Computed values

K2Sc2SnS6 (C2/m, monoclinic), at T = 600 K | r2SCAN+rVV10 | median vg of heat-carrying phonons along the κ_max direction: 2.3 km/s | median τph (heat carriers, highest-κ direction): 3.3 ps